Crystal & Symmetry & System & experimental value & Method & Remark & Result \\
\hline
(111) Bi$_2$Ru$_2$O$_7$ surface & Fd$\bar{3}$m & - & - & r2SCAN meta-GGA & - & surface energy 1.03 J/m2 \\
(010) MgFeTi$_4$O$_{10}$ surface & Amm2 & - & - & r2SCAN+U & - & adsorption energy of H2O on a metal or metalloid ion -1.02 eV; adsorption energy of NH3 on a metal or metalloid ion -1.06 eV; adsorption energy of H2O on a metal or metalloid ion less that of NH3 0.04 eV \\
Sc$_5$AsTe$_5$ & C2/m & - & - & r2SCAN+rVV10 & - & volume 26.0 Å³/atom \\
(10$\bar{1}$1) Rb$_6$OBr$_4$ surface & R$\bar{3}$c & - & - & r2SCAN+rVV10 & - & surface energy 0.28 J/m2 \\
(01$\bar{1}$1) Zn$_{17}$MnW$_{18}$N$_{36}$ surface & P$\bar{3}$m1 & - & - & r2SCAN meta-GGA & may be polar & surface energy 2.25 J/m2 \\
Li$_2$ZrN$_2$ & P$\bar{3}$m1 & - & - & r2SCAN+rVV10 & - & energy of formation -1.36 eV/atom \\
huanzalaite (MgWO$_4$) & - & - & - & r2SCAN+rVV10 & - & shear modulus 71 GPa; Young's modulus 184 GPa \\
BaMn$_3$O$_6$ & C2/m & - & - & r2SCAN meta-GGA & - & calculated band gap 0.90 eV \\
MgCd$_2$Te$_3$ & Cc & C$_{i}$ & - & the study of a defect in HSE06 (with r2SCAN+rVV10's lattice and size correction) & - & defect's donor level by HSE06, below the conduction-band bottom 1.50 eV; defect's acceptor level by HSE06, above the valence-band top 1.88 eV; defect's deepest level by HSE06, from the nearer band edge 0.65 eV \\
(10$\bar{1}$) AgHg$_3$Cl$_8$ surface & P$\bar{1}$ & - & - & HSE06, as a correction to r2SCAN+rVV10 & - & ionisation energy by HSE06 8.07 eV; electron affinity by HSE06 at the most stable face 6.43 eV \\
MgHg$_3$S$_4$ & P$\bar{4}$3m & - & - & the study of doping limits (r2SCAN+rVV10, against HSE06's band edges) & - & n-type doping limit below the conduction-band bottom -0.42 eV; p-type doping limit above the valence-band top 0.37 eV; lower doping limit -0.42 eV \\
Ti$_4$BN$_3$ & C2/m & - & - & r2SCAN meta-GGA & - & volume 9.9 Å³/atom \\
(01$\bar{1}$8) Mn$_2$Pd$_4$InSb surface & R$\bar{3}$m & - & - & r2SCAN meta-GGA & - & work function 4.46 eV \\
rutile SnO$_2$ & - & - & band gap 3.5 eV (approximate), band gap 3.7 eV (rutile, 0 K) & HSE06 hybrid DFT & - & calculated least direct gap 2.82 eV; calculated band gap with spin-orbit coupling 2.83 eV \\
RhTe2 & Pa-3 & (210) surface & - & r2SCAN+rVV10 & - & surface energy 0.79 J/m2 \\
Sc$_{50}$C$_{25}$P & R$\bar{3}$m & no spin & - & r2SCAN meta-GGA & - & energy of formation -0.60 eV/atom \\
TlCuHfS$_3$ & Cmcm & - & - & HSE06 hybrid DFT & - & energy of formation -1.13 eV/atom \\
(100) Ti$_3$AlN surface & Pm$\bar{3}$m & - & - & PET-MAD, on structures that it relaxed and DFT didn't & on the TiAl side of (100), O next to Ti, H to Al and Ti & energy of H2O's fragments side by side by a learned potential, which relaxed the structures -1.47 eV \\
CuIn31Te16S32 & Cm & no spin & - & r2SCAN+rVV10 & - & energy of formation -0.58 eV/atom \\
SrNi$_2$Ga$_2$ & I4/mmm & - & - & r2SCAN meta-GGA & - & energy of formation -0.40 eV/atom \\
Bi$_{15}$AuGe$_{16}$Te$_{48}$ & C2 & - & - & r2SCAN+rVV10 & - & bulk modulus 23 GPa \\
YMgGa & P-62m & (11-21) surface & - & the study of adsorption in HSE06 (starting from r2SCAN's structures) & - & adsorption energy of Cl by HSE06 -2.881 eV \\
(001) Hf$_4$RhCu surface & P4/mmm & - & - & r2SCAN+rVV10 & - & work function 4.49 eV \\
BaRh$_2$P$_2$ & I4/mmm & - & - & r2SCAN meta-GGA & - & volume 19.8 Å³/atom \\